Simulation summary

Compound; Symmetry; Case; Method; Isotropic ¹³C hyperfine coupling a [MHz]; Axial ¹³C hyperfine coupling b (A∥ = a + 2b) [MHz]; Net spin on the atom (in its Voronoi cell) [electrons]
4H-silicon carbide; -; complex formed by phosphorus on the carbon site and vanadium on the silicon site, 4H polytype, charge 0, spin 1, on the quasi-cubic site of C and the quasi-cubic site of Si, about C3v symmetry, nucleus: C with 4 Si at 1.93 to 1.94 Å and 1 V at 2.47 Å, 2.47 Å from the atom with the most spin; PBEsol on HSE06 geometries; -2.66; -0.02; 0.033
C; Fd-3m; Si on C's site next to a vacancy of C, charge 0, spin 1, about D3d symmetry, nucleus: C with 4 C at 1.52 to 1.55 Å, 1.52 Å from the atom with the most spin, mean of 12 alike; DD-PBE0 on HSE06 geometries; -2.25; 1.02; 0.010